Relaxed structures from a DFT study of Ni on In's site at the P core of the 30° Shockley partial in InP (F-43m)

They can include metastable forms and reference structures, such as a clean host or a free molecule. Learned potentials proposed many of the starting structures, and made any amorphous part.

The defect in the dipole's cell (In287NiP288, charge -1, net moment 2 μB), relaxed in r2SCAN:
576
Lattice="22.3452 -20.4671 0.9988 21.172 20.4671 -0.9253 0 0 16.707" pbc="T T T"
P 13.006 9.78 -0.407
In 27.547 7.222 -0.255
P 27.515 9.779 -0.254
In 15.433 10.623 -0.275
In 29.91 10.654 -0.337
P 17.888 6.381 -0.23
P 25.141 6.373 -0.196
In 20.305 7.222 -0.192
P 20.284 9.779 -0.207
In 22.698 10.628 -0.201
P 15.469 13.188 -0.249
P 22.706 13.185 -0.16
In 17.893 14.039 -0.17
In 25.114 14.04 -0.193
In 25.212 3.817 -0.136
P 17.971 16.598 -0.075
P 25.147 16.594 -0.109
In 20.396 17.469 -0.053
In 22.926 0.412 0.022
In 15.748 0.422 0.071
P 18.286 -3.828 0.212
In 27.995 -2.982 0.234
In 13.523 -2.91 0.342
P 30.531 -7.233 0.391
P 32.976 -3.742 0.368
P 13.369 -0.353 0.369
In 11.179 -6.537 0.497
In 32.95 -6.324 0.483
P 11.237 -4.027 0.516
P 8.742 -7.273 0.625
In 6.368 -3.001 0.744
In 35.419 -2.929 0.849
P 6.445 -0.444 0.895
In 4.107 0.464 1.01
P 42.971 -0.439 1.103
In 40.575 0.425 1.17
P 4.418 3.004 1.246
P 35.623 -0.396 1.282
In 6.876 3.822 1.305
P 6.929 6.384 1.42
In 35.926 3.888 1.519
P 35.968 6.44 1.56
In 9.374 7.189 1.613
P 10.204 -0.51 1.652
P 11.87 2.667 1.673
P 33.521 3.127 1.69
In 31.144 7.291 1.704
P 31.13 9.836 1.734
In 11.796 10.666 1.661
In 14.214 3.74 1.828
P 14.22 6.325 1.756
P 28.761 6.386 1.828
In 16.64 7.194 1.847
P 16.645 9.762 1.821
In 26.318 10.639 1.841
In 28.823 3.825 1.887
P 21.522 6.376 1.902
In 23.934 7.225 1.893
P 23.909 9.783 1.883
In 19.065 10.619 1.88
P 19.092 13.181 1.92
P 26.324 13.197 1.878
In 21.508 14.041 1.937
P 31.265 -0.453 1.978
P 19.174 2.974 1.95
P 26.424 2.968 1.956
In 21.585 3.819 1.967
P 21.575 16.6 2.031
In 23.989 17.468 2.004
P 24.166 -0.442 2.108
In 19.32 0.423 2.135
In 26.567 0.413 2.07
P 16.926 -0.426 2.189
Ni 12.203 0.433 2.185
P 19.533 -17.481 2.299
In 21.941 -16.62 2.252
P 22.007 -14.061 2.337
In 24.425 -13.212 2.342
In 21.99 -6.391 2.341
P 21.923 -3.836 2.265
In 17.084 -2.974 2.306
In 24.336 -2.993 2.27
In 33.511 0.66 2.332
In 17.199 -13.188 2.4
P 24.445 -10.652 2.373
P 17.198 -10.633 2.429
In 19.607 -9.79 2.379
In 26.868 -9.809 2.417
P 19.579 -7.235 2.362
P 26.856 -7.249 2.385
P 14.693 -3.83 2.42
P 29.232 -3.841 2.356
In 31.652 -2.951 2.393
In 14.745 -6.379 2.453
In 29.28 -6.399 2.459
In 10.009 -2.984 2.48
P 31.73 -10.696 2.559
In 12.373 -9.809 2.571
P 12.355 -7.262 2.616
P 34.165 -7.223 2.598
In 7.554 -6.401 2.72
In 36.6 -6.403 2.827
P 7.607 -3.848 2.777
In 7.959 0.416 2.786
P 36.662 -3.842 2.92
In 39.11 -3.009 3.019
P 2.989 -0.439 3.104
P 39.375 -0.459 3.239
In 0.601 0.435 3.163
In 36.983 0.375 3.352
P 8.149 2.927 3.374
P 37.1 2.96 3.572
In 10.64 3.645 3.679
P 10.599 6.256 3.706
In 34.772 7.272 3.667
In 32.378 3.986 3.806
P 32.343 6.515 3.796
In 12.998 7.194 3.82
P 13.006 9.773 3.767
In 29.925 10.666 3.833
P 17.878 6.362 3.946
In 27.553 7.238 3.917
P 27.525 9.794 3.92
In 15.429 10.627 3.898
P 15.457 13.193 3.927
P 15.502 2.951 3.951
P 30.033 2.967 3.964
In 17.922 3.799 4.018
In 25.211 3.821 4.036
P 25.149 6.379 3.978
In 20.296 7.214 3.983
P 20.285 9.775 3.968
In 22.699 10.632 3.974
P 22.721 13.193 4.013
In 17.882 14.038 4.009
In 25.132 14.057 3.978
In 30.118 0.387 4.104
P 22.809 2.969 4.061
P 17.949 16.597 4.113
P 25.209 16.618 4.061
In 20.371 17.463 4.127
P 27.728 -0.453 4.195
P 13.095 -0.422 4.187
P 20.569 -0.437 4.206
In 15.549 0.395 4.202
In 22.962 0.417 4.188
P 23.137 -17.473 4.338
In 25.561 -16.615 4.341
In 20.709 -2.988 4.348
In 18.319 -16.626 4.397
P 25.632 -14.056 4.434
In 20.797 -13.208 4.431
P 23.205 -7.242 4.438
P 18.311 -3.838 4.385
P 25.56 -3.847 4.379
In 27.981 -2.996 4.418
P 18.388 -14.063 4.476
In 28.061 -13.215 4.497
P 20.811 -10.647 4.466
P 28.093 -10.65 4.516
In 15.998 -9.79 4.53
In 23.226 -9.8 4.458
P 15.969 -7.241 4.522
In 18.371 -6.389 4.454
In 25.625 -6.403 4.463
P 32.991 -3.732 4.542
In 13.473 -2.927 4.486
P 13.6 -10.653 4.625
In 30.524 -9.805 4.627
P 30.535 -7.229 4.567
In 11.115 -6.335 4.673
In 32.955 -6.317 4.657
P 11.061 -3.753 4.691
P 8.736 -7.25 4.799
In 6.456 -2.981 4.9
In 35.459 -2.97 5.02
P 6.772 -0.426 4.974
In 4.325 0.427 5.13
In 33.591 0.652 5.132
P 42.89 -0.443 5.291
In 40.5 0.429 5.373
P 4.457 2.983 5.411
P 35.84 -0.47 5.485
In 6.902 3.809 5.456
P 6.939 6.373 5.58
In 35.952 3.895 5.678
P 35.976 6.445 5.743
In 9.382 7.173 5.763
In 11.797 10.664 5.833
P 11.843 2.865 5.91
P 33.564 3.104 5.863
P 14.228 6.351 5.938
In 31.137 7.3 5.902
P 31.126 9.843 5.913
In 14.264 3.781 6.017
In 28.811 3.83 6.031
P 28.755 6.391 6
In 16.652 7.208 6.021
P 16.649 9.773 5.994
In 26.309 10.622 6.016
P 19.177 2.972 6.119
P 26.414 2.969 6.129
In 21.588 3.815 6.139
P 21.521 6.372 6.075
In 23.932 7.218 6.065
P 23.901 9.774 6.059
In 19.07 10.623 6.054
P 19.098 13.183 6.091
P 26.301 13.176 6.06
In 21.514 14.044 6.106
P 31.466 -0.384 6.18
P 21.583 16.604 6.193
In 23.996 17.481 6.156
P 16.927 -0.434 6.253
P 24.141 -0.446 6.301
In 19.325 0.419 6.257
In 26.532 0.414 6.27
In 21.926 -16.615 6.43
P 19.515 -17.478 6.477
P 22.001 -14.056 6.515
In 24.417 -13.2 6.519
P 24.445 -10.642 6.55
P 19.577 -7.235 6.548
In 21.988 -6.392 6.524
P 14.701 -3.85 6.537
P 21.919 -3.838 6.452
P 29.258 -3.818 6.529
In 17.088 -2.979 6.458
In 24.332 -2.996 6.453
In 12.139 0.356 6.472
In 17.205 -13.185 6.578
P 17.199 -10.631 6.616
In 19.608 -9.789 6.56
In 26.87 -9.799 6.595
P 26.865 -7.237 6.562
In 14.752 -6.399 6.609
In 29.291 -6.382 6.634
In 31.681 -2.909 6.568
P 31.735 -10.708 6.726
In 12.373 -9.817 6.705
P 12.356 -7.271 6.7
P 34.163 -7.225 6.774
In 7.529 -6.444 6.907
In 9.934 -3.094 6.917
In 36.597 -6.406 7.015
P 7.532 -3.9 6.998
P 36.65 -3.847 7.126
In 39.09 -2.995 7.208
P 3.021 -0.424 7.184
In 7.697 0.434 7.223
In 0.623 0.435 7.277
P 39.315 -0.442 7.462
In 36.922 0.452 7.606
P 8.096 2.958 7.579
P 9.952 -0.624 7.735
P 37.1 3.009 7.763
In 34.759 7.285 7.843
In 10.573 3.724 7.925
P 10.579 6.309 7.899
P 13.007 9.785 7.944
In 32.363 3.904 7.954
P 32.35 6.458 7.963
In 12.998 7.209 8.002
In 29.907 10.646 8.014
P 15.55 2.971 8.134
P 29.997 2.999 8.129
P 17.892 6.385 8.123
In 27.546 7.218 8.098
P 20.285 9.78 8.146
P 27.512 9.774 8.098
In 15.435 10.627 8.075
P 15.469 13.191 8.103
In 30.173 0.45 8.212
P 22.803 2.966 8.241
In 17.959 3.83 8.193
In 25.21 3.815 8.216
P 25.139 6.371 8.156
In 20.309 7.223 8.159
In 22.698 10.627 8.151
P 22.702 13.184 8.192
In 17.894 14.041 8.182
In 25.108 14.037 8.157
P 25.136 16.592 8.242
P 27.778 -0.437 8.344
P 17.971 16.6 8.277
In 20.396 17.47 8.298
P 20.516 -0.431 8.385
In 15.848 0.433 8.379
In 22.922 0.411 8.373
P 23.144 -17.474 8.502
In 25.57 -16.617 8.497
In 20.692 -2.982 8.526
P 13.51 -0.479 8.476
In 18.33 -16.615 8.584
P 25.636 -14.058 8.598
In 20.8 -13.203 8.612
P 20.816 -10.644 8.645
In 23.23 -9.796 8.638
P 23.211 -7.239 8.616
In 18.356 -6.384 8.633
In 25.631 -6.395 8.639
P 18.286 -3.829 8.563
P 25.572 -3.838 8.554
In 27.994 -2.982 8.588
P 18.391 -14.054 8.658
In 28.068 -13.226 8.663
P 28.094 -10.659 8.689
In 15.981 -9.786 8.71
P 15.948 -7.231 8.707
P 30.532 -7.237 8.741
P 32.977 -3.743 8.721
In 13.55 -3.029 8.654
P 13.571 -10.625 8.804
In 30.525 -9.815 8.795
In 11.178 -6.562 8.842
In 32.951 -6.325 8.834
P 11.227 -4.049 8.853
P 8.737 -7.281 8.976
In 6.355 -3.004 9.092
In 35.419 -2.93 9.202
P 6.403 -0.441 9.225
In 4.071 0.468 9.348
P 42.971 -0.438 9.454
In 40.575 0.425 9.522
P 35.624 -0.396 9.636
P 4.413 3.004 9.599
In 6.869 3.829 9.656
P 6.925 6.388 9.772
In 35.926 3.89 9.873
P 35.968 6.441 9.915
P 9.983 -0.637 9.98
P 33.521 3.128 10.044
In 9.367 7.198 9.961
In 11.798 10.67 10.014
P 11.893 2.921 10.067
P 14.244 6.381 10.112
In 31.143 7.288 10.058
P 31.128 9.834 10.087
In 14.302 3.821 10.191
In 28.822 3.824 10.241
P 28.759 6.385 10.181
In 16.667 7.225 10.201
In 23.933 7.221 10.246
P 16.655 9.785 10.175
P 23.904 9.778 10.237
In 19.075 10.631 10.233
In 26.312 10.628 10.194
P 26.308 13.183 10.231
P 31.265 -0.453 10.331
P 19.178 2.975 10.304
P 26.422 2.967 10.309
In 21.589 3.819 10.32
P 21.522 6.376 10.256
P 19.095 13.19 10.274
In 21.51 14.045 10.291
In 26.561 0.412 10.424
P 21.573 16.603 10.384
In 23.986 17.47 10.357
P 16.936 -0.424 10.539
P 24.158 -0.441 10.464
In 12.251 0.411 10.496
In 19.335 0.425 10.487
In 21.94 -16.619 10.603
P 21.919 -3.834 10.621
In 24.333 -2.992 10.625
P 19.532 -17.481 10.652
P 22.008 -14.06 10.69
In 24.425 -13.211 10.694
P 24.446 -10.651 10.726
In 19.606 -9.788 10.734
P 19.576 -7.232 10.719
P 26.857 -7.249 10.738
In 21.988 -6.389 10.697
P 29.233 -3.843 10.708
In 17.094 -2.976 10.658
In 31.653 -2.952 10.746
In 33.512 0.66 10.686
In 17.197 -13.184 10.756
P 17.195 -10.628 10.79
In 26.869 -9.809 10.769
In 14.748 -6.394 10.811
In 29.282 -6.402 10.81
P 14.701 -3.84 10.776
In 9.97 -3.097 10.838
P 31.73 -10.69 10.91
In 12.372 -9.812 10.925
P 12.353 -7.264 10.971
P 34.166 -7.22 10.951
In 7.536 -6.431 11.073
P 7.564 -3.882 11.132
In 36.601 -6.4 11.18
In 7.838 0.428 11.157
P 36.663 -3.84 11.273
In 39.111 -3.008 11.372
P 2.985 -0.437 11.459
In 0.597 0.435 11.518
P 39.378 -0.458 11.594
In 36.985 0.375 11.706
P 8.141 2.93 11.729
P 37.1 2.96 11.925
In 34.772 7.275 12.022
In 10.603 3.72 12.103
P 10.586 6.308 12.075
P 13.007 9.786 12.123
In 32.378 3.987 12.16
P 32.343 6.516 12.15
In 13.002 7.21 12.184
In 29.926 10.663 12.188
P 15.521 2.971 12.32
P 30.033 2.968 12.317
P 17.886 6.374 12.302
P 25.149 6.378 12.332
In 20.304 7.22 12.339
In 27.553 7.237 12.272
P 20.288 9.78 12.323
P 27.524 9.793 12.274
In 15.432 10.635 12.254
In 22.701 10.633 12.329
P 15.459 13.2 12.282
In 25.13 14.054 12.335
P 22.808 2.969 12.417
In 17.944 3.815 12.378
In 25.211 3.82 12.391
P 22.72 13.193 12.368
In 17.885 14.042 12.365
P 25.2 16.616 12.417
P 27.727 -0.454 12.548
In 22.955 0.416 12.547
In 30.118 0.387 12.457
P 17.951 16.6 12.468
In 20.373 17.465 12.483
P 20.556 -0.433 12.575
In 15.649 0.424 12.595
P 23.134 -17.473 12.69
In 25.557 -16.613 12.694
P 18.306 -3.833 12.745
P 25.56 -3.847 12.732
In 20.708 -2.985 12.706
P 13.214 -0.42 12.742
In 18.32 -16.626 12.751
P 18.388 -14.062 12.829
P 25.632 -14.055 12.787
In 20.798 -13.208 12.785
P 20.811 -10.647 12.819
In 23.227 -9.8 12.811
P 23.205 -7.242 12.791
In 18.368 -6.386 12.811
In 25.626 -6.403 12.816
In 13.474 -2.968 12.847
In 27.981 -2.997 12.771
In 28.059 -13.212 12.853
P 28.093 -10.648 12.869
In 15.994 -9.78 12.891
P 15.961 -7.226 12.895
P 30.535 -7.227 12.92
P 32.992 -3.731 12.895
P 13.599 -10.649 12.982
In 30.524 -9.803 12.981
In 11.114 -6.343 13.033
In 32.956 -6.316 13.011
P 11.056 -3.755 13.055
P 8.734 -7.253 13.153
In 6.446 -2.994 13.265
In 35.46 -2.969 13.373
P 6.755 -0.436 13.357
In 4.311 0.427 13.495
In 33.591 0.653 13.485
P 42.896 -0.442 13.652
In 40.504 0.428 13.729
P 35.84 -0.47 13.838
P 4.45 2.983 13.764
In 6.893 3.812 13.818
P 6.936 6.377 13.935
In 35.953 3.895 14.032
P 35.976 6.445 14.097
In 9.373 7.192 14.142
P 33.565 3.104 14.217
In 11.796 10.668 14.193
P 11.837 2.888 14.276
P 14.228 6.359 14.295
In 31.138 7.303 14.256
P 16.65 9.776 14.349
P 31.128 9.846 14.27
In 14.263 3.79 14.385
In 28.811 3.832 14.385
P 21.523 6.373 14.432
P 28.756 6.392 14.355
In 16.652 7.213 14.378
In 23.934 7.219 14.42
P 23.904 9.776 14.414
In 19.071 10.625 14.409
In 26.312 10.625 14.371
P 19.1 13.185 14.446
P 26.305 13.179 14.415
P 31.466 -0.384 14.532
P 19.18 2.974 14.481
P 26.415 2.969 14.484
In 21.591 3.816 14.497
In 21.515 14.045 14.463
P 21.585 16.605 14.55
In 23.998 17.48 14.517
In 19.319 0.423 14.639
In 26.532 0.414 14.623
P 16.917 -0.428 14.67
P 24.141 -0.446 14.655
P 19.516 -17.479 14.83
In 21.927 -16.616 14.785
P 21.919 -3.838 14.806
In 17.081 -2.977 14.819
In 24.332 -2.996 14.806
P 22.002 -14.057 14.868
In 17.205 -13.184 14.931
In 24.418 -13.201 14.874
P 24.447 -10.642 14.903
In 19.609 -9.789 14.914
In 26.871 -9.8 14.95
P 19.577 -7.234 14.901
P 26.866 -7.238 14.915
In 21.989 -6.392 14.877
P 14.681 -3.807 14.936
P 29.259 -3.818 14.882
In 31.682 -2.909 14.922
P 17.2 -10.63 14.97
In 14.742 -6.366 14.983
In 29.292 -6.382 14.988
In 12.132 0.415 14.979
P 31.731 -10.695 15.087
In 12.374 -9.809 15.062
P 12.355 -7.261 15.063
P 34.163 -7.222 15.129
In 7.535 -6.439 15.263
In 9.942 -3.07 15.296
In 36.597 -6.404 15.371
P 7.543 -3.895 15.354
P 36.651 -3.846 15.481
In 39.091 -2.995 15.563
P 3.032 -0.425 15.557
In 0.632 0.434 15.639
In 7.71 0.449 15.594
P 39.316 -0.442 15.817
P 8.102 2.97 15.927
In 36.922 0.452 15.959
P 9.96 -0.6 16.114
P 37.1 3.008 16.116
In 34.76 7.287 16.196
In 10.592 3.705 16.339
In 32.364 3.905 16.308
P 10.577 6.298 16.257
P 32.351 6.459 16.316
In 12.99 7.201 16.366
P 15.541 2.968 16.491
P 29.998 3 16.482
In 30.175 0.451 16.564
P 22.806 2.967 16.597
In 17.946 3.826 16.551
P 27.78 -0.437 16.696
P 20.522 -0.432 16.75
P 23.144 -17.475 16.856
In 18.331 -16.617 16.937
In 25.569 -16.618 16.854
P 25.574 -3.839 16.907
In 20.69 -2.984 16.88
P 18.392 -14.056 17.009
P 25.636 -14.059 16.954
In 20.801 -13.204 16.965
In 28.068 -13.227 17.022
P 28.093 -10.659 17.044
P 20.818 -10.645 16.996
In 23.232 -9.798 16.991
P 23.213 -7.24 16.968
In 18.357 -6.382 16.987
In 25.632 -6.396 16.992
In 15.981 -9.782 17.062
P 15.948 -7.227 17.062
P 13.572 -10.624 17.157
In 30.522 -9.81 17.157
